{"formula": "RhCuF₆", "sg": "No. 8", "xc": "r2SCAN+rVV10", "remark": "doubtful", "total energy with respect to the C2/m configuration with 100% unlike-atom pairs [meV/atom]": 24.44}
{"formula": "Mg₃Pb₃Cu₄In₄", "sg": "No. 12", "case": "C2/m ordering, 75% unlike pairs", "xc": "r2SCAN", "remark": "doubtful: it includes the strain energy of another functional's geometry", "total energy with respect to the C2/m configuration with 100% unlike-atom pairs [meV/atom]": 11.48}